Relaxed structures from a DFT study of Co substituting for Ni at the (111) twin boundary in MnP-type NiSi

They can include metastable forms and reference structures, such as a clean host or a free molecule. Learned potentials proposed many of the starting structures, and made any amorphous part.

A slab (CoNi119Si120), relaxed in r2SCAN with the first 42 atoms held:
240
Lattice="10.3848 6.2326 0 -7.9396 6.2326 0 0 0 37.08" pbc="T T F"
Si -6.46 6.604 17.323
Si -0.352 6.603 17.323
Si 5.756 6.603 17.323
Ni -4.723 5.061 17.432
Ni 1.385 5.062 17.432
Ni 7.494 5.061 17.432
Si -2.501 4.282 17.643
Si 3.607 4.282 17.643
Si 1.776 10.515 17.643
Ni 2.162 2.571 17.686
Si -0.055 3.265 17.675
Ni 0.33 8.804 17.686
Ni 6.438 8.804 17.686
Si -1.886 9.498 17.675
Si 4.222 9.498 17.675
Si -4.05 7.264 17.844
Si 2.059 7.263 17.844
Si 8.167 7.263 17.844
Ni 0.085 1.333 18.978
Ni -0.811 5.036 18.977
Ni 5.298 5.035 18.977
Ni -1.746 7.565 18.978
Ni 4.362 7.565 18.978
Ni 3.466 11.268 18.977
Si -4.04 7.27 20.108
Si 2.068 7.269 20.108
Si 8.176 7.269 20.108
Ni 2.168 2.575 20.275
Si -0.048 3.268 20.272
Si -2.494 4.283 20.309
Si 3.614 4.283 20.309
Ni 0.337 8.808 20.275
Ni 6.445 8.808 20.275
Si -1.879 9.5 20.272
Si 4.229 9.5 20.272
Si 1.783 10.516 20.309
Ni -4.713 5.064 20.511
Ni 1.395 5.064 20.511
Ni 7.504 5.064 20.511
Si -6.449 6.605 20.629
Si -0.341 6.605 20.629
Si 5.767 6.605 20.629
Ni -0.96 0.999 6.498
Ni -2.792 7.232 6.497
Ni 3.316 7.232 6.497
Ni -1.702 4.899 6.86
Ni 4.406 4.898 6.86
Ni 2.574 11.131 6.861
Si -5.631 5.253 7.185
Si 0.477 5.253 7.184
Si 6.585 5.254 7.184
Si 0.716 1.932 7.529
Si -1.793 2.802 7.473
Si 4.316 2.802 7.473
Si -1.116 8.165 7.529
Si 4.992 8.165 7.529
Si 2.484 9.034 7.473
Ni -3.953 3.649 7.609
Ni 2.156 3.649 7.609
Ni 0.324 9.882 7.609
Ni -5.075 7.369 7.869
Ni 1.033 7.369 7.868
Ni 7.141 7.369 7.868
Si -3.357 5.817 8.052
Si 2.752 5.816 8.052
Si 8.859 5.817 8.052
Ni -7.154 6.216 8.806
Ni -1.045 6.216 8.806
Ni 5.063 6.216 8.805
Ni -0.141 3.712 8.914
Ni 5.967 3.712 8.914
Ni 4.136 9.945 8.914
Si -4.02 4.027 9.793
Si 2.089 4.027 9.793
Si 0.257 10.259 9.793
Ni -2.258 2.536 9.916
Ni 3.851 2.536 9.916
Ni 2.019 8.768 9.916
Si 0.001 1.757 10.109
Si -5.479 6.989 10.11
Si 0.629 6.989 10.11
Si 6.737 6.989 10.11
Si -1.83 7.99 10.109
Si 4.278 7.99 10.109
Ni -3.239 6.219 10.315
Ni 2.869 6.22 10.314
Ni 8.977 6.219 10.315
Si -1.516 4.672 10.48
Si 4.593 4.673 10.481
Si 2.761 10.905 10.481
Ni -5.393 4.995 11.281
Ni 0.715 4.995 11.281
Ni 6.824 4.995 11.281
Ni 1.69 2.501 11.529
Ni -0.141 8.733 11.529
Ni 5.967 8.733 11.529
Si -2.161 2.814 12.206
Si 3.948 2.814 12.207
Si 2.116 9.047 12.206
Ni -0.445 1.292 12.439
Ni -2.277 7.525 12.439
Ni 3.832 7.525 12.439
Si -3.676 5.759 12.604
Si 2.432 5.759 12.604
Si 8.54 5.759 12.604
Si -6.137 6.748 12.669
Si -0.029 6.748 12.669
Si 6.079 6.748 12.669
Ni -1.429 4.983 12.79
Ni 4.68 4.984 12.79
Ni 2.848 11.216 12.79
Si 0.28 3.453 13.023
Si -1.551 9.685 13.023
Si 4.557 9.685 13.023
Ni -3.561 3.758 13.736
Ni 2.547 3.758 13.736
Ni 0.716 9.991 13.736
Ni -4.411 7.507 13.989
Ni 1.697 7.507 13.989
Ni 7.806 7.507 13.989
Si -0.323 1.557 14.73
Si -2.155 7.79 14.73
Si 3.953 7.79 14.73
Ni -6.545 6.264 14.98
Ni -0.437 6.264 14.98
Ni 5.672 6.264 14.98
Si -1.846 4.519 15.084
Si 4.263 4.519 15.084
Si 2.431 10.751 15.084
Si -4.31 5.504 15.171
Si 1.798 5.504 15.171
Si 7.906 5.504 15.171
Ni 0.403 3.722 15.307
Ni -1.428 9.954 15.307
Ni 4.68 9.954 15.307
Si 2.115 2.201 15.479
Si 0.284 8.434 15.48
Si 6.392 8.434 15.48
Ni -1.718 2.547 16.219
Ni -3.549 8.78 16.219
Ni 2.559 8.78 16.219
Ni -2.574 6.267 16.495
Ni 3.534 6.266 16.495
Ni 9.643 6.267 16.495
Ni -2.56 6.269 21.45
Ni 3.546 6.269 21.451
Ni 9.656 6.269 21.452
Ni -1.707 2.551 21.734
Ni -3.538 8.783 21.733
Ni 2.568 8.785 21.734
Si 2.129 2.202 22.478
Si 0.296 8.432 22.478
Si 6.405 8.431 22.476
Ni 0.419 3.722 22.634
Ni -1.415 9.953 22.636
Ni 4.696 9.954 22.63
Si -4.299 5.506 22.773
Si 1.81 5.505 22.78
Si 7.917 5.503 22.773
Si -1.831 4.522 22.872
Si 4.274 4.523 22.869
Si 2.447 10.756 22.872
Ni -6.534 6.268 22.978
Ni -0.426 6.266 22.977
Ni 5.682 6.267 22.976
Si -0.31 1.561 23.218
Si -2.142 7.791 23.217
Si 3.966 7.793 23.21
Ni -4.396 7.504 23.96
Ni 1.711 7.503 23.962
Ni 7.821 7.503 23.958
Ni -3.552 3.761 24.209
Ni 2.556 3.766 24.215
Ni 0.73 9.992 24.212
Si 0.299 3.45 24.927
Si -1.529 9.678 24.925
Si 4.573 9.684 24.92
Ni -1.413 4.989 25.174
Ni 4.699 4.985 25.16
Ni 2.86 11.221 25.172
Si -3.661 5.757 25.34
Si 8.556 5.758 25.341
Si -6.113 6.744 25.294
Si -0.005 6.742 25.293
Si 6.107 6.743 25.292
Si 2.455 5.762 25.369
Ni -0.422 1.29 25.507
Ni -2.251 7.519 25.506
Ni 3.863 7.526 25.49
Si -2.148 2.814 25.719
Si 3.966 2.812 25.718
Si 2.134 9.041 25.727
Ni 1.711 2.499 26.44
Ni -0.12 8.724 26.435
Ni 5.981 8.732 26.436
Ni -5.367 4.977 26.662
Ni 0.739 4.974 26.663
Ni 6.849 4.978 26.66
Si -1.498 4.68 27.483
Si 4.589 4.686 27.463
Si 2.769 10.912 27.479
Ni -3.211 6.208 27.615
Co 2.909 6.193 27.607
Ni 9.003 6.216 27.617
Si 0.033 1.732 27.829
Si 4.286 7.941 27.813
Si -1.787 7.95 27.828
Si 0.676 6.929 27.889
Si -5.472 6.95 27.869
Si 6.74 6.954 27.862
Ni -2.241 2.498 27.982
Ni 3.869 2.493 27.978
Ni 2.027 8.739 27.992
Si -3.952 4.054 28.17
Si 2.178 4.081 28.17
Si 0.319 10.289 28.171
Ni 5.994 3.715 28.926
Ni 4.169 9.939 28.942
Ni -0.104 3.715 28.956
Ni -7.191 6.204 29.246
Ni 5.019 6.206 29.237
Ni -1.079 6.203 29.251
Si 2.837 5.906 29.934
Si -3.227 5.886 30.003
Si 8.982 5.894 30.001
Ni -5.091 7.361 30.096
Ni 0.99 7.369 30.126
Ni 7.118 7.36 30.087
Si -1.775 2.762 30.342
Si 4.329 2.78 30.33
Ni -3.919 3.614 30.335
Ni 2.183 3.625 30.338
Si 2.501 8.991 30.348
Ni 0.357 9.859 30.339
Si 0.61 1.974 30.392
Si -1.235 8.219 30.388
Si 4.884 8.204 30.386
Si -5.514 5.21 30.584
Si 0.578 5.211 30.63
Si 6.689 5.21 30.575

A slab (CoNi119Si120), relaxed in r2SCAN with the first 42 atoms held:
240
Lattice="10.3848 6.2326 0 -7.9396 6.2326 0 0 0 37.08" pbc="T T F"
Si -6.46 6.604 17.323
Si -0.352 6.603 17.323
Si 5.756 6.603 17.323
Ni -4.723 5.061 17.432
Ni 1.385 5.062 17.432
Ni 7.494 5.061 17.432
Si -2.501 4.282 17.643
Si 3.607 4.282 17.643
Si 1.776 10.515 17.643
Ni 2.162 2.571 17.686
Si -0.055 3.265 17.675
Ni 0.33 8.804 17.686
Ni 6.438 8.804 17.686
Si -1.886 9.498 17.675
Si 4.222 9.498 17.675
Si -4.05 7.264 17.844
Si 2.059 7.263 17.844
Si 8.167 7.263 17.844
Ni 0.085 1.333 18.978
Ni -0.811 5.036 18.977
Ni 5.298 5.035 18.977
Ni -1.746 7.565 18.978
Ni 4.362 7.565 18.978
Ni 3.466 11.268 18.977
Si -4.04 7.27 20.108
Si 2.068 7.269 20.108
Si 8.176 7.269 20.108
Ni 2.168 2.575 20.275
Si -0.048 3.268 20.272
Si -2.494 4.283 20.309
Si 3.614 4.283 20.309
Ni 0.337 8.808 20.275
Ni 6.445 8.808 20.275
Si -1.879 9.5 20.272
Si 4.229 9.5 20.272
Si 1.783 10.516 20.309
Ni -4.713 5.064 20.511
Ni 1.395 5.064 20.511
Ni 7.504 5.064 20.511
Si -6.449 6.605 20.629
Si -0.341 6.605 20.629
Si 5.767 6.605 20.629
Ni -0.957 0.992 6.498
Ni -2.789 7.23 6.505
Ni 3.32 7.234 6.492
Ni -1.708 4.872 6.84
Ni 4.407 4.904 6.851
Ni 2.587 11.132 6.866
Si -5.611 5.25 7.195
Si 6.585 5.248 7.194
Si 0.452 5.267 7.244
Si 0.725 1.918 7.533
Si -1.791 2.786 7.486
Si 4.318 2.809 7.476
Si 4.994 8.163 7.534
Si 2.484 9.035 7.473
Ni -3.947 3.645 7.615
Ni 2.15 3.651 7.601
Si -1.123 8.148 7.576
Ni 0.317 9.877 7.61
Ni -5.061 7.366 7.872
Ni 1.046 7.372 7.864
Ni 7.143 7.362 7.872
Si 2.757 5.818 8.045
Si -3.324 5.815 8.07
Si 8.864 5.81 8.055
Ni -7.143 6.206 8.812
Co -1.058 6.215 8.792
Ni 5.064 6.214 8.808
Ni -0.136 3.689 8.919
Ni 5.966 3.717 8.927
Ni 4.132 9.941 8.914
Si -4.023 4.017 9.797
Si 2.098 4.021 9.79
Si 0.254 10.252 9.794
Ni -2.256 2.534 9.918
Ni 3.864 2.532 9.926
Ni 2.009 8.754 9.924
Si 0.004 1.743 10.113
Si -5.472 6.991 10.111
Si 0.603 6.967 10.095
Si 6.738 6.988 10.111
Si -1.813 7.96 10.087
Si 4.273 7.986 10.11
Ni -3.245 6.21 10.326
Ni 2.86 6.217 10.31
Ni 8.977 6.211 10.318
Si -1.502 4.691 10.459
Si 4.588 4.674 10.486
Si 2.757 10.893 10.481
Ni -5.394 4.994 11.278
Ni 0.726 4.984 11.29
Ni 6.822 4.996 11.281
Ni 1.691 2.498 11.529
Ni -0.142 8.729 11.529
Ni 5.967 8.73 11.532
Si -2.159 2.819 12.203
Si 3.949 2.814 12.211
Si 2.113 9.042 12.209
Ni -0.448 1.289 12.441
Ni -2.275 7.526 12.435
Ni 3.831 7.523 12.439
Si -3.677 5.758 12.605
Si 2.436 5.759 12.604
Si 8.537 5.756 12.605
Si -6.14 6.746 12.67
Si -0.025 6.745 12.667
Si 6.079 6.746 12.671
Ni -1.429 4.984 12.78
Ni 4.682 4.982 12.796
Ni 2.846 11.214 12.79
Si 0.277 3.449 13.023
Si -1.548 9.683 13.022
Si 4.557 9.685 13.022
Ni -3.56 3.757 13.737
Ni 2.544 3.758 13.735
Ni 0.717 9.989 13.739
Ni -4.411 7.506 13.99
Ni 1.699 7.506 13.992
Ni 7.806 7.507 13.989
Si -0.324 1.556 14.73
Si -2.156 7.79 14.728
Si 3.954 7.789 14.73
Ni -6.546 6.264 14.981
Ni -0.437 6.265 14.977
Ni 5.672 6.263 14.981
Si -1.844 4.519 15.08
Si 4.261 4.517 15.085
Si 2.432 10.75 15.085
Si -4.31 5.503 15.17
Si 1.797 5.503 15.171
Si 7.906 5.503 15.171
Ni 0.403 3.721 15.307
Ni -1.428 9.954 15.307
Ni 4.68 9.954 15.307
Si 2.116 2.201 15.479
Si 0.283 8.433 15.48
Si 6.392 8.432 15.48
Ni -1.718 2.548 16.218
Ni -3.549 8.779 16.22
Ni 2.559 8.78 16.219
Ni -2.574 6.266 16.494
Ni 3.534 6.266 16.495
Ni 9.642 6.266 16.494
Ni -2.56 6.271 21.451
Ni 3.548 6.27 21.451
Ni 9.656 6.271 21.45
Ni -1.708 2.552 21.734
Ni -3.539 8.785 21.734
Ni 2.569 8.785 21.734
Si 2.127 2.202 22.477
Si 0.295 8.434 22.477
Si 6.404 8.434 22.477
Ni 0.417 3.723 22.634
Ni -1.414 9.956 22.634
Ni 4.694 9.956 22.634
Si -4.3 5.508 22.773
Si 1.808 5.508 22.773
Si 7.916 5.508 22.773
Si -1.833 4.524 22.87
Si 4.276 4.524 22.87
Si 2.444 10.757 22.87
Ni -6.536 6.268 22.979
Ni -0.427 6.268 22.979
Ni 5.681 6.268 22.979
Si -0.312 1.562 23.217
Si -2.143 7.794 23.217
Si 3.965 7.794 23.217
Ni -4.398 7.508 23.961
Ni 1.71 7.508 23.961
Ni 7.818 7.508 23.961
Ni -3.552 3.764 24.211
Ni 2.556 3.764 24.211
Ni 0.725 9.997 24.211
Si 0.295 3.454 24.923
Si -1.536 9.687 24.923
Si 4.572 9.687 24.923
Ni -1.418 4.992 25.171
Ni 4.69 4.992 25.171
Ni 2.859 11.225 25.171
Si -3.662 5.762 25.342
Si 2.446 5.762 25.342
Si 8.554 5.762 25.341
Si -6.114 6.746 25.293
Si -0.006 6.746 25.293
Si 6.102 6.746 25.293
Ni -0.424 1.294 25.507
Ni -2.255 7.527 25.507
Ni 3.853 7.527 25.507
Si -2.146 2.819 25.723
Si 3.962 2.82 25.723
Si 2.13 9.052 25.723
Ni 1.706 2.502 26.434
Ni -0.125 8.735 26.434
Ni 5.983 8.735 26.434
Ni -5.369 4.982 26.663
Ni 0.739 4.982 26.663
Ni 6.847 4.982 26.662
Si -1.506 4.686 27.48
Si 4.602 4.686 27.48
Si 2.771 10.918 27.48
Ni -3.216 6.218 27.619
Ni 2.892 6.218 27.619
Ni 9 6.218 27.619
Si 0.03 1.734 27.831
Si -1.802 7.967 27.831
Si 4.306 7.967 27.831
Si -5.477 6.957 27.867
Si 0.631 6.957 27.867
Si 6.739 6.957 27.867
Ni -2.245 2.505 27.986
Ni 3.863 2.505 27.986
Ni 2.032 8.737 27.985
Si -3.957 4.059 28.172
Si 2.151 4.059 28.172
Si 0.319 10.292 28.172
Ni -0.11 3.721 28.952
Ni 5.998 3.721 28.952
Ni 4.167 9.954 28.952
Ni -7.189 6.209 29.25
Ni -1.081 6.208 29.25
Ni 5.027 6.209 29.25
Si -3.227 5.893 30.006
Si 2.881 5.893 30.006
Si 8.99 5.893 30.006
Ni -5.088 7.364 30.094
Ni 1.02 7.364 30.094
Ni 7.128 7.364 30.094
Si -1.768 2.765 30.347
Si 4.34 2.765 30.346
Ni -3.91 3.622 30.337
Ni 2.198 3.622 30.337
Si 2.508 8.998 30.346
Ni 0.366 9.854 30.337
Si 0.615 1.98 30.392
Si -1.217 8.212 30.392
Si 4.892 8.213 30.392
Si -5.51 5.216 30.597
Si 0.597 5.216 30.598
Si 6.706 5.216 30.598

A slab (CoNi119Si120), relaxed in r2SCAN with the first 42 atoms held:
240
Lattice="10.3848 6.2326 0 -7.9396 6.2326 0 0 0 37.08" pbc="T T F"
Si -6.46 6.604 17.323
Si -0.352 6.603 17.323
Si 5.756 6.603 17.323
Ni -4.723 5.061 17.432
Ni 1.385 5.062 17.432
Ni 7.494 5.061 17.432
Si -2.501 4.282 17.643
Si 3.607 4.282 17.643
Si 1.776 10.515 17.643
Ni 2.162 2.571 17.686
Si -0.055 3.265 17.675
Ni 0.33 8.804 17.686
Ni 6.438 8.804 17.686
Si -1.886 9.498 17.675
Si 4.222 9.498 17.675
Si -4.05 7.264 17.844
Si 2.059 7.263 17.844
Si 8.167 7.263 17.844
Ni 0.085 1.333 18.978
Ni -0.811 5.036 18.977
Ni 5.298 5.035 18.977
Ni -1.746 7.565 18.978
Ni 4.362 7.565 18.978
Ni 3.466 11.268 18.977
Si -4.04 7.27 20.108
Si 2.068 7.269 20.108
Si 8.176 7.269 20.108
Ni 2.168 2.575 20.275
Si -0.048 3.268 20.272
Si -2.494 4.283 20.309
Si 3.614 4.283 20.309
Ni 0.337 8.808 20.275
Ni 6.445 8.808 20.275
Si -1.879 9.5 20.272
Si 4.229 9.5 20.272
Si 1.783 10.516 20.309
Ni -4.713 5.064 20.511
Ni 1.395 5.064 20.511
Ni 7.504 5.064 20.511
Si -6.449 6.605 20.629
Si -0.341 6.605 20.629
Si 5.767 6.605 20.629
Ni -0.961 1 6.497
Ni -2.792 7.233 6.498
Ni 3.316 7.233 6.498
Ni -1.703 4.899 6.86
Ni 4.406 4.899 6.86
Ni 2.574 11.132 6.86
Si -5.632 5.254 7.184
Si 0.476 5.254 7.185
Si 6.585 5.254 7.184
Si 0.715 1.933 7.529
Si -1.793 2.803 7.473
Si 4.315 2.802 7.473
Si -1.116 8.166 7.529
Si 4.992 8.166 7.529
Si 2.484 9.035 7.473
Ni -3.953 3.65 7.609
Ni 2.155 3.649 7.609
Ni 0.324 9.882 7.609
Ni -5.076 7.37 7.868
Ni 1.033 7.37 7.869
Ni 7.141 7.37 7.868
Si -3.357 5.817 8.052
Si 2.751 5.817 8.052
Si 8.859 5.817 8.052
Ni -7.154 6.217 8.806
Ni -1.045 6.217 8.806
Ni 5.063 6.217 8.806
Ni -0.141 3.712 8.914
Ni 5.967 3.712 8.914
Ni 4.136 9.945 8.914
Si -4.02 4.027 9.793
Si 2.088 4.027 9.793
Si 0.257 10.26 9.793
Ni -2.258 2.536 9.916
Ni 3.85 2.537 9.916
Ni 2.019 8.769 9.916
Si 0.001 1.758 10.109
Si -5.479 6.99 10.11
Si 0.629 6.99 10.11
Si 6.737 6.99 10.11
Si -1.83 7.991 10.109
Si 4.278 7.99 10.109
Ni -3.239 6.22 10.315
Ni 2.869 6.22 10.315
Ni 8.977 6.22 10.315
Si -1.516 4.673 10.481
Si 4.592 4.673 10.48
Si 2.761 10.905 10.481
Ni -5.393 4.996 11.281
Ni 0.715 4.996 11.281
Ni 6.823 4.996 11.281
Ni 1.69 2.501 11.529
Ni -0.141 8.734 11.529
Ni 5.967 8.734 11.529
Si -2.161 2.815 12.206
Si 3.948 2.815 12.206
Si 2.116 9.048 12.207
Ni -0.445 1.293 12.439
Ni -2.277 7.525 12.439
Ni 3.831 7.525 12.439
Si -3.676 5.759 12.604
Si 2.432 5.759 12.604
Si 8.54 5.759 12.604
Si -6.137 6.748 12.669
Si -0.029 6.748 12.669
Si 6.079 6.748 12.669
Ni -1.429 4.984 12.79
Ni 4.68 4.984 12.79
Ni 2.848 11.216 12.791
Si 0.28 3.453 13.023
Si -1.551 9.686 13.023
Si 4.557 9.686 13.023
Ni -3.561 3.759 13.736
Ni 2.547 3.759 13.736
Ni 0.716 9.992 13.736
Ni -4.411 7.508 13.989
Ni 1.698 7.507 13.989
Ni 7.806 7.508 13.989
Si -0.323 1.558 14.73
Si -2.155 7.79 14.73
Si 3.953 7.79 14.73
Ni -6.545 6.265 14.98
Ni -0.436 6.265 14.98
Ni 5.672 6.264 14.98
Si -1.845 4.519 15.084
Si 4.263 4.519 15.084
Si 2.431 10.751 15.084
Si -4.31 5.504 15.171
Si 1.798 5.504 15.171
Si 7.906 5.504 15.171
Ni 0.403 3.722 15.307
Ni -1.428 9.955 15.307
Ni 4.68 9.954 15.307
Si 2.115 2.201 15.479
Si 0.284 8.434 15.48
Si 6.392 8.434 15.48
Ni -1.718 2.548 16.219
Ni -3.549 8.78 16.219
Ni 2.559 8.78 16.219
Ni -2.574 6.267 16.495
Ni 3.534 6.266 16.495
Ni 9.643 6.267 16.495
Ni 9.656 6.27 21.45
Ni -2.56 6.27 21.451
Ni 3.548 6.269 21.451
Ni -1.708 2.551 21.735
Ni -3.539 8.784 21.735
Ni 2.57 8.784 21.734
Si 2.128 2.2 22.477
Si 0.296 8.432 22.476
Si 6.403 8.431 22.476
Ni 0.418 3.721 22.634
Ni -1.415 9.954 22.635
Ni 4.694 9.954 22.636
Si -4.299 5.505 22.773
Si 1.809 5.505 22.773
Si 7.917 5.505 22.772
Si -1.831 4.524 22.87
Si 4.276 4.523 22.872
Si 2.445 10.757 22.869
Ni -6.534 6.267 22.979
Ni -0.426 6.266 22.979
Ni 5.681 6.265 22.979
Si -0.311 1.56 23.214
Si -2.142 7.793 23.217
Si 3.967 7.793 23.218
Ni -4.397 7.504 23.961
Ni 1.712 7.504 23.96
Ni 7.819 7.503 23.961
Ni -3.548 3.76 24.208
Ni 2.558 3.762 24.213
Ni 0.728 9.993 24.208
Si 0.297 3.45 24.924
Si -1.533 9.684 24.925
Si 4.578 9.686 24.927
Ni -1.417 4.987 25.174
Ni 4.692 4.988 25.176
Ni 2.864 11.222 25.168
Si -3.663 5.757 25.341
Si 2.45 5.759 25.343
Si 8.556 5.756 25.341
Si -6.11 6.744 25.3
Si -0.004 6.738 25.291
Si 6.103 6.74 25.294
Ni -0.421 1.288 25.5
Ni -2.254 7.524 25.506
Ni 3.856 7.524 25.507
Si -2.143 2.813 25.723
Si 3.963 2.814 25.724
Si 2.134 9.049 25.718
Ni 1.708 2.498 26.435
Ni -0.119 8.729 26.426
Ni 5.988 8.729 26.431
Ni -5.368 4.985 26.673
Ni 0.746 4.975 26.663
Ni 6.85 4.977 26.667
Si -1.498 4.677 27.483
Si 4.607 4.681 27.488
Si 2.769 10.905 27.47
Ni -3.201 6.212 27.606
Ni 2.896 6.214 27.619
Ni 8.999 6.207 27.616
Si 0.025 1.729 27.817
Si -1.79 7.968 27.828
Si 4.313 7.961 27.833
Si -5.467 6.956 27.899
Si 0.635 6.951 27.864
Si 6.742 6.952 27.874
Ni -2.242 2.499 27.988
Ni 3.872 2.499 27.983
Ni 2.035 8.732 27.981
Si -3.948 4.054 28.166
Si 2.157 4.052 28.177
Si 0.315 10.279 28.175
Ni -0.109 3.707 28.96
Ni 5.993 3.712 28.97
Ni 4.165 9.944 28.954
Ni -7.216 6.192 29.217
Ni -1.08 6.205 29.243
Ni 5.028 6.204 29.256
Si -3.239 5.94 29.997
Si 2.882 5.898 30.009
Si 8.981 5.897 30.007
Co -5.105 7.349 30.092
Ni 1.022 7.366 30.089
Ni 7.124 7.366 30.103
Si -1.755 2.748 30.347
Si 4.338 2.69 30.348
Ni -3.902 3.629 30.332
Ni 2.204 3.632 30.341
Si 2.511 8.996 30.344
Ni 0.367 9.855 30.341
Si 0.653 1.953 30.374
Si -1.204 8.204 30.396
Si 4.896 8.214 30.395
Si -5.497 5.238 30.537
Si 0.6 5.22 30.591
Si 6.704 5.216 30.604
